Calculated properties

At the rev-vdW-DF2 level, SiICH<sub>2</sub>CHCH<sub>2</sub> adsorbed at the Ni-terminated (100) face of δ-Ni<sub>2</sub>Si, with axes b < a < c shows a shortest C–Ni bond length between adsorbate and surface of 2.04 angstrom, a shortest Si–Ni bond length between adsorbate and surface of 2.25 angstrom, a d<sub>min</sub>(Si_ads-Si_surf) of 2.86 angstrom, a shortest I–Ni bond length between adsorbate and surface of 2.55 angstrom, a longest C–C bond in the adsorbed species of 1.51 angstrom and a C–Si bond distance in the adsorbate of 1.93 angstrom.

According to CCSD(T)//ωB97X-D3(BJ), the gas-phase dissociative electron attachment e⁻ + FeOBr2 → FeBr2⁻ + O (remark: not checked against measurements; some of this molecule's thresholds have a large triples correction) has a thermochemical threshold E<sub>th</sub>(0 K) of 0.41 eV.

According to B3LYP-D4/C-PCM, the first reaction intermediate formed when the HF<sub>2</sub>⁻ ion cleaves the Si-N bond of Si(NH<sub>2</sub>)<sub>3</sub>-N(CH<sub>3</sub>)SiH<sub>3</sub> (a model cluster for SiCN) in aqueous solution (3 further explicit waters, etchant at 1 mol/L, associative path; at this point: adduct) has a d(Si–N) for the bond to the leaving group of 1.753 angstrom, an interatomic distance between Si and F in the new bond of 1.740 angstrom and a new bond–leaving group bond angle of 90 °.

According to RPBE on rescaled rev-vdW-DF2 geometries, an interstitial hydrogen impurity just beneath the (110) face of molybdenum (8 H* per cell, areal density 14.3 nm⁻², weakest-binding one moved to its minimum-energy site in the first 2.15 Å under the surface, other H* staying adsorbed) (remark: the same calculation in rev-vdW-DF2 missed its lab check on pure metals) has an energy difference ΔE with respect to H at the surface adsorption site of 1.05 eV.

According to rev-vdW-DF2, Ru(cod)(CO) adsorbed on Ru(0001) (cod: 1,5-cyclooctadiene) has a d<sub>min</sub>(Ru_ads-Ru_surf) of 2.44 angstrom, a shortest C–Ru bond length between adsorbate and surface of 2.13 angstrom, a shortest O–Ru bond length between adsorbate and surface of 2.18 angstrom, a d<sub>max</sub>(Ru-C) within the adsorbate of 2.21 angstrom, a longest C–C bond in the adsorbed species of 1.56 angstrom and a C–O bond distance in the adsorbate of 1.26 angstrom.

According to PBEsol, the band of the bend of SiH bonded to three C (2 modes per cell) at the reacting site before the step SiH3(g) + H* → SiH4(g) (at a surface Si atom) on H-covered 4H-SiC(0001) (1.0 nm² cell) (remark: less sure, as it couples to atoms that were held) has an intensity-weighted ⟨ν̃_harm⟩ of 738 cm-1.

At the r2SCAN level, interstitial H in amorphous Ga-Zn oxide (Ga:Zn = 5:1) (174-atom sample no. 6, Fermi level at the conduction band minimum, against ½H2) (remark: a learned potential made the glass; not checked against measurements) shows a defect formation energy at the lowest-energy site, q = +1 of -1.00 eV and a ΔE<sub>f</sub>(q = -1) at the lowest-energy site, with q = -1 limited to the hydride of 0.26 eV.

According to r²SCAN+rVV10, PH<sub>3</sub>(ads) on clean Ni(111) (intact molecule, surface coverage 1.20 nm^-2) (remark: this method missed its lab check; at best metastable, as a reacted form is lower in r2SCAN+rVV10) has an adsorption energy, defined as E(adsorbate/surface) − E(surface) − E(free adsorbate) of -1.64 eV.